{"formula": "N on O's site with added H near the interface of amorphous Al2O3 on amorphous InGaZnO4", "case": "0.6 Å into the amorphous InGaZnO4 from interface 2", "xc": "HISS", "remark": "one site in one model; includes a wider rearrangement of the stack; an unsure charge correction; its depth differs with its charge; the passivant doesn't stay bonded at the defect; not checked against measurements", "energy change on passivation, atoms exchanged with H2 molecules, Fermi level at midgap of amorphous InGaZnO4 (negative if exothermic) [eV]": -1.70}
{"formula": "H-decorated V_O near the interface between SiO2 and the polar GaN surfaces", "case": "GaN(000-1)/a-SiO2, N face, interface 2, distance 1.4 Å into a-SiO2", "xc": "r2SCAN", "remark": "one site in one model; includes a wider rearrangement of the stack; the passivant doesn't stay bonded at the defect; a nearby site is lower; a lower state of another sort isn't counted; not checked against measurements", "ΔE_rxn for passivation at EF = (EC + EV)/2 of GaN (molecular H2 reservoir, negative = exothermic) [eV]": 0.36}
{"formula": "Si-site vacancy with H added, near the interface of SiO2 on the polar faces of 4H-SiC", "case": "0.7 Å from the SiO2/4H-SiC(0001) Si-face interface (interface 1), on the 4H-SiC side", "xc": "HISS", "remark": "one site in one model; the defect moves or rebonds away from this site; includes a wider rearrangement of the stack; not checked against measurements", "energy change on passivation with the atomic chemical potential set by H2 molecules and the Fermi level at the center of the 4H-SiC bandgap (negative if energy is released) [eV]": -0.66}
{"formula": "an O vacancy with added 2 H near the interface of SiO2 on Si(001) (model 2)", "case": "5.2 Å into the amorphous SiO2 from interface 1", "xc": "HSE06", "remark": "one site in one model; not checked against measurements", "energy change on passivation, with atoms exchanged with H2 molecules and the Fermi level at the centre of the silicon band gap (negative if energy is released) [eV]": -1.40}
{"formula": "O-site N with added H close to the a-Al2O3/a-InGa3Zn2O8 interface", "case": "0.2 Å deep in a-InGa3Zn2O8, measured from interface 1", "xc": "HISS", "remark": "one site in one model; includes a wider rearrangement of the stack; an unsure charge correction; the passivant doesn't stay bonded at the defect; its depth differs with its charge; not checked against measurements", "energy change on passivation, atoms exchanged with H2 molecules, Fermi level at midgap of amorphous InGa3Zn2O8 (negative if exothermic) [eV]": -2.49}
{"formula": "Ca on Ga's site with added H near the interface of Si3N4 on the polar faces of GaN", "case": "3.0 Å into the GaN from interface 1, the Ga face, (0001), of GaN against Si3N4", "xc": "HSE06", "remark": "one site in one model; its depth differs with its charge; not checked against measurements", "ΔE_rxn for passivation at EF = (EC + EV)/2 of GaN (molecular H2 reservoir, negative = exothermic) [eV]": -1.45}
{"formula": "V_GaH_2 complex near the Al2O3/GaN(0001) interface", "case": "Ga-face GaN(0001)/Al2O3, interface no. 1, 3.4 Å on the GaN side", "xc": "HSE06", "remark": "one site in one model; the defect moves or rebonds away from this site; includes a wider rearrangement of the stack; not checked against measurements", "ΔE_rxn for passivation at EF = (EC + EV)/2 of GaN (molecular H2 reservoir, negative = exothermic) [eV]": -4.54}
{"formula": "oxygen vacancy with 2 incorporated hydrogen atoms near the interface of amorphous Al2O3 on amorphous SiO2", "case": "5.2 Å deep in a-Al2O3, measured from interface 1", "xc": "HISS", "remark": "one site in one model; a nearby site is lower; a lower state of another sort isn't counted; includes a wider rearrangement of the stack; a lower structure may be missing; not checked against measurements", "energy change on passivation, atoms exchanged with H2 molecules, Fermi level at midgap of amorphous Al2O3 (negative if exothermic) [eV]": -1.45}
{"formula": "O-vacancy–H complex near the interface of HfO2 on SiO2 on Si(001) (model 2)", "case": "0.0 Å deep in Si, interface 1, top SiO2/Si(001) interface", "xc": "r2SCAN", "remark": "one site in one model; not checked against measurements", "energy change on passivation, with atoms exchanged with H2 molecules and the Fermi level at the centre of the silicon band gap (negative if energy is released) [eV]": 0.53}
{"formula": "P on Si's site with added H near the interface of Si2N2O on Si(001)", "case": "3.5 Å into the Si from interface 1", "xc": "HISS", "remark": "one site in one model; includes a wider rearrangement of the stack; an unsure charge correction; not checked against measurements", "energy change on passivation, with atoms exchanged with H2 molecules and the Fermi level at the centre of the silicon band gap (negative if energy is released) [eV]": -1.04}
{"formula": "O vacancy plus H close to the interface between monoclinic-phase HfO2(001) and amorphous SiO2", "case": "5.9 Å inside the m-HfO2 layer, measured from interface 1", "xc": "HISS", "remark": "one site in one model; not checked against measurements", "passivation reaction energy (negative if exothermic) exchanging atoms with H2 molecules (Fermi level at mid-gap of monoclinic HfO2) [eV]": -0.72}
{"formula": "complex of a regular Ge–Ge bond and added H close to the Ge(001)–GeO2 interface (structural model 2)", "case": "at a depth of 0.0 Å in the Ge from interface 1", "xc": "HSE06", "remark": "one site in one model; the passivant doesn't stay bonded at the defect; not checked against measurements", "energy change on passivation, with atoms exchanged with H2 molecules and the Fermi level at the centre of the germanium band gap (negative if energy is released) [eV]": -0.03}
{"formula": "oxygen vacancy with incorporated hydrogen near the interface between amorphous La2O3 and the amorphous SiO2 beneath it", "case": "1.8 Å deep in a-La2O3, measured from interface 1", "xc": "HISS", "remark": "one site in one model; the defect moves or rebonds away from this site; a lower structure may be missing; the passivant doesn't stay bonded at the defect; includes a wider rearrangement of the stack; an unsure charge correction; not checked against measurements", "energy change on passivation, atoms exchanged with H2 molecules, Fermi level at midgap of amorphous La2O3 (negative if exothermic) [eV]": -0.97}